Calculated properties

SrCaNCl (R-3m) | r²SCAN | enthalpy of formation -1.7 eV/atom
Br2Pb3S2 (No. 12) | DD-r²SCANH | theoretical Eg 2.4 eV
Ba2Cu3AgO4 (C2/m), -2% uniaxial strain along [010] | r²SCAN+rVV10 | theoretical lowest direct band-gap energy E_dir 1.875 eV
Al3Ni5 (No. 65) | HSE12s | theoretical Eg 0.0 eV